Simulation summary

Rh6MnHf in #123 by r²SCAN -> nearest neighbours (Rh–Rh) 2.66 Å, nearest neighbours (Mn–Rh) 2.69 Å, nearest neighbours (Hf–Rh) 2.74 Å
MoHoSr2O6 in #14 by r2SCAN+U (remark: 4f levels left out) -> energy above hull 0.0 meV/atom, density 6.39 g/cm³, net moment without 4f moments 1 μB per formula unit